Computed values

| Formula | Space group | System | Functional | Result |
|---|---|---|---|---|
| RaB2S4 | P4/n | temperature: 300 | Boltzmann equation in r²SCAN+rVV10 | mean lattice thermal conductivity at 300 K by the Boltzmann equation in r2SCAN 6.51 W/(m K) |
| Rh2BeO4 | Pnma | temperature: 300, grain: 20 | Boltzmann equation in r²SCAN | mean lattice thermal conductivity at 300 K by the Boltzmann equation in r2SCAN 67.11 W/(m K); lattice thermal conductivity in its worst direction at 300 K by the Boltzmann equation in r2SCAN 62.63 W/(m K); ratio of the best direction's lattice thermal conductivity to the worst's at 300 K by the Boltzmann equation in r2SCAN 1.18; mean width of the phonons, as a share of their frequency, at 300 K by the Boltzmann equation in r2SCAN 0.3 %; share of the lattice thermal conductivity that is tunnelling between modes at 300 K by the Boltzmann equation in r2SCAN 0.0 %; lattice thermal conductivity in r2SCAN at 300 K in grains of 20 nm 9.3 W/(m K) |
| Ba2CN2Br2 | C2/m | temperature: 300 | Boltzmann equation in r²SCAN | mean lattice thermal conductivity at 300 K by the Boltzmann equation in r2SCAN 2.18 W/(m K) |
| spinel Sc2ZnSe4 | - | temperature: 300, grain: 50 | Boltzmann equation in r²SCAN | mean lattice thermal conductivity at 300 K by the Boltzmann equation in r2SCAN 6.59 W/(m K); lattice thermal conductivity in r2SCAN at 300 K in grains of 50 nm 2.8 W/(m K) |
| CsPdSe2 | C2/m | temperature: 300 | Boltzmann equation in r²SCAN+rVV10 | mean lattice thermal conductivity at 300 K by the Boltzmann equation in r2SCAN 0.60 W/(m K); lattice thermal conductivity in its worst direction at 300 K by the Boltzmann equation in r2SCAN 0.34 W/(m K); ratio of the best direction's lattice thermal conductivity to the worst's at 300 K by the Boltzmann equation in r2SCAN 2.44; mean width of the phonons, as a share of their frequency, in r2SCAN with dispersion forces at 300 K 3.1 %; share of the lattice thermal conductivity that is tunnelling between modes in r2SCAN with dispersion forces at 300 K 17 % |
| Al2MgAs2Se2S2 | P-3m1 | temperature: 300 | Boltzmann equation in r²SCAN+rVV10 | mean lattice thermal conductivity at 300 K by the Boltzmann equation in r2SCAN 17.30 W/(m K); lattice thermal conductivity in its worst direction at 300 K by the Boltzmann equation in r2SCAN 0.82 W/(m K); ratio of the lattice thermal conductivity in r2SCAN with dispersion forces at 300 K in the best direction to that in the worst 31.0; mean width of the phonons, as a share of their frequency, in r2SCAN with dispersion forces at 300 K 0.8 %; share of the lattice thermal conductivity that is tunnelling between modes at 300 K by the Boltzmann equation in r2SCAN 1 % |
| ZnCsSb2 | P2_1/c | temperature: 300 | Boltzmann equation in r²SCAN | mean lattice thermal conductivity at 300 K by the Boltzmann equation in r2SCAN 0.34 W/(m K); lattice thermal conductivity in its worst direction at 300 K by the Boltzmann equation in r2SCAN 0.18 W/(m K); ratio of the best direction's lattice thermal conductivity to the worst's at 300 K by the Boltzmann equation in r2SCAN 2.70 |
| ThRb2Cs3P3 | C2/m | temperature: 300 | Boltzmann equation in r²SCAN+rVV10 | mean lattice thermal conductivity at 300 K by the Boltzmann equation in r2SCAN 0.32 W/(m K) |
| Ca3Co(CN)3 | P63/m | temperature: 300 | Boltzmann equation in r²SCAN | mean lattice thermal conductivity at 300 K by the Boltzmann equation in r2SCAN 2.07 W/(m K) |
| KSeS | I-42d | temperature: 300 | Boltzmann equation in r²SCAN+rVV10 | mean lattice thermal conductivity at 300 K by the Boltzmann equation in r2SCAN 0.42 W/(m K); lattice thermal conductivity in its worst direction at 300 K by the Boltzmann equation in r2SCAN 0.35 W/(m K); ratio of the best direction's lattice thermal conductivity to the worst's at 300 K by the Boltzmann equation in r2SCAN 1.26; mean width of the phonons, as a share of their frequency, in r2SCAN with dispersion forces at 300 K 7.1 %; share of the lattice thermal conductivity that is tunnelling between modes in r2SCAN with dispersion forces at 300 K 53 % |
| Rb3CuAg2P2 | C2/m | temperature: 300 | Boltzmann equation in r²SCAN | mean lattice thermal conductivity at 300 K by the Boltzmann equation in r2SCAN 0.85 W/(m K) |
| BaGa2O4 | Ama2 | temperature: 300 | Boltzmann equation in r²SCAN | mean lattice thermal conductivity at 300 K by the Boltzmann equation in r2SCAN 1.21 W/(m K) |
| LiSi2As3 | Cmc2_1 | temperature: 300, grain: 50 | Boltzmann equation in r²SCAN | mean lattice thermal conductivity at 300 K by the Boltzmann equation in r2SCAN 15.16 W/(m K); lattice thermal conductivity in its worst direction at 300 K by the Boltzmann equation in r2SCAN 14.66 W/(m K); ratio of the best direction's lattice thermal conductivity to the worst's at 300 K by the Boltzmann equation in r2SCAN 1.10; mean width of the phonons, as a share of their frequency, at 300 K by the Boltzmann equation in r2SCAN 0.5 %; share of the lattice thermal conductivity that is tunnelling between modes at 300 K by the Boltzmann equation in r2SCAN 1 %; lattice thermal conductivity in r2SCAN at 300 K in grains of 50 nm 5.6 W/(m K) |
| Sm2O2S | P-3m1 | temperature: 300 | Boltzmann equation in r²SCAN | mean lattice thermal conductivity at 300 K by the Boltzmann equation in r2SCAN 14.52 W/(m K); lattice thermal conductivity in r2SCAN at 300 K in the worst direction 11.36 W/(m K); ratio of the lattice thermal conductivity in r2SCAN at 300 K in the best direction to that in the worst 1.4; mean width of the phonons, as a share of their frequency, in r2SCAN at 300 K 1.1 %; share of the lattice thermal conductivity that is tunnelling between modes at 300 K by the Boltzmann equation in r2SCAN 1 % |
| CdCl2 | Pnnm | temperature: 300 | Boltzmann equation in r²SCAN+rVV10 | mean lattice thermal conductivity at 300 K by the Boltzmann equation in r2SCAN 1.67 W/(m K) |
| ErOBr | R-3m | temperature: 300 | Boltzmann equation in r²SCAN+rVV10 | mean lattice thermal conductivity at 300 K by the Boltzmann equation in r2SCAN 12.13 W/(m K); lattice thermal conductivity in its worst direction at 300 K by the Boltzmann equation in r2SCAN 1.66 W/(m K); ratio of the lattice thermal conductivity in r2SCAN with dispersion forces at 300 K in the best direction to that in the worst 10.5; mean width of the phonons, as a share of their frequency, in r2SCAN with dispersion forces at 300 K 0.9 %; share of the lattice thermal conductivity that is tunnelling between modes at 300 K by the Boltzmann equation in r2SCAN 1 % |
| PdMgS2Cl2 | P-3m1 | temperature: 300 | Boltzmann equation in r²SCAN+rVV10 | mean lattice thermal conductivity at 300 K by the Boltzmann equation in r2SCAN 23.01 W/(m K); lattice thermal conductivity in its worst direction at 300 K by the Boltzmann equation in r2SCAN 0.90 W/(m K); ratio of the lattice thermal conductivity in r2SCAN with dispersion forces at 300 K in the best direction to that in the worst 38.0; mean width of the phonons, as a share of their frequency, in r2SCAN with dispersion forces at 300 K 1.1 %; share of the lattice thermal conductivity that is tunnelling between modes at 300 K by the Boltzmann equation in r2SCAN 0.0 % |
| Cu6TaVSe8 | P-4m2 | - | Boltzmann equation in r²SCAN | mean lattice thermal conductivity at 300 K by the Boltzmann equation in r2SCAN 5.33 W/(m K) |
| ScBiO3 | Pnma | temperature: 300 | Boltzmann equation in r²SCAN | mean lattice thermal conductivity at 300 K by the Boltzmann equation in r2SCAN 2.74 W/(m K) |
| Sr3OI3Cl | P-1 | temperature: 300 | Boltzmann equation in r²SCAN | mean lattice thermal conductivity at 300 K by the Boltzmann equation in r2SCAN 0.40 W/(m K); lattice thermal conductivity in its worst direction at 300 K by the Boltzmann equation in r2SCAN 0.27 W/(m K); ratio of the best direction's lattice thermal conductivity to the worst's at 300 K by the Boltzmann equation in r2SCAN 1.97; mean width of the phonons, as a share of their frequency, at 300 K by the Boltzmann equation in r2SCAN 6.1 %; share of the lattice thermal conductivity that is tunnelling between modes at 300 K by the Boltzmann equation in r2SCAN 37 % |
| olivine-type Cd2GeO4 | - | temperature: 300 | Boltzmann equation in r²SCAN | mean lattice thermal conductivity at 300 K by the Boltzmann equation in r2SCAN 3.50 W/(m K); lattice thermal conductivity in r2SCAN at 300 K in the worst direction 2.32 W/(m K); ratio of the lattice thermal conductivity in r2SCAN at 300 K in the best direction to that in the worst 1.8; mean width of the phonons, as a share of their frequency, in r2SCAN at 300 K 3.4 %; share of the lattice thermal conductivity that is tunnelling between modes at 300 K by the Boltzmann equation in r2SCAN 10 % |
| LiSbO3 | Pnna | - | Boltzmann equation in r²SCAN | mean lattice thermal conductivity at 300 K by the Boltzmann equation in r2SCAN 5.13 W/(m K) |
| RaV2N4 | I4/mmm | temperature: 300 | Boltzmann equation in r²SCAN | mean lattice thermal conductivity at 300 K by the Boltzmann equation in r2SCAN 5.62 W/(m K) |
| AgRbO | I4/mmm | temperature: 300 | Boltzmann equation in r²SCAN | mean lattice thermal conductivity at 300 K by the Boltzmann equation in r2SCAN 1.88 W/(m K) |
| HfTeSe | P3m1 | temperature: 300 | Boltzmann equation in r²SCAN+D4 | mean lattice thermal conductivity at 300 K by the Boltzmann equation in r2SCAN 6.42 W/(m K) |
| Rb3NaGe4 | Cmcm | temperature: 300 | Boltzmann equation in r²SCAN | mean lattice thermal conductivity at 300 K by the Boltzmann equation in r2SCAN 0.35 W/(m K) |
| NdOBr | R-3m | temperature: 300 | Boltzmann equation in r²SCAN+rVV10 | mean lattice thermal conductivity at 300 K by the Boltzmann equation in r2SCAN 10.49 W/(m K); lattice thermal conductivity in its worst direction at 300 K by the Boltzmann equation in r2SCAN 1.29 W/(m K); ratio of the lattice thermal conductivity in r2SCAN with dispersion forces at 300 K in the best direction to that in the worst 11.7; mean width of the phonons, as a share of their frequency, in r2SCAN with dispersion forces at 300 K 1.1 %; share of the lattice thermal conductivity that is tunnelling between modes at 300 K by the Boltzmann equation in r2SCAN 1 % |
| Hg2Ag2BaO4 | P4/nbm | - | Boltzmann equation in r²SCAN | mean lattice thermal conductivity at 300 K by the Boltzmann equation in r2SCAN 1.41 W/(m K) |
| Ce2AsON | P3m1 | - | Boltzmann equation in r²SCAN | mean lattice thermal conductivity at 300 K by the Boltzmann equation in r2SCAN 10.71 W/(m K) |
| GaHgLiF6 | P-31c | temperature: 300 | Boltzmann equation in r²SCAN | mean lattice thermal conductivity at 300 K by the Boltzmann equation in r2SCAN 2.54 W/(m K) |
| YNb3S6 | R32 | temperature: 300 | Boltzmann equation in r²SCAN | mean lattice thermal conductivity at 300 K by the Boltzmann equation in r2SCAN 12.18 W/(m K) |
| Ag4PbP10 | R3m | - | Boltzmann equation in r²SCAN | mean lattice thermal conductivity at 300 K by the Boltzmann equation in r2SCAN 1.91 W/(m K); ratio of the best direction's lattice thermal conductivity to the worst's at 300 K by the Boltzmann equation in r2SCAN 1.25; lattice thermal conductivity in its worst direction at 300 K by the Boltzmann equation in r2SCAN 1.76 W/(m K) |